DFT results

Tl2MnCl5 (Cm)
functional: r²SCAN+U+rVV10
hole mass (at 16° from the normal to the ab plane): 1.4 m_e
hole mass (along b): 3.2 m_e
hole mass (at 16° from a): 6.4 m_e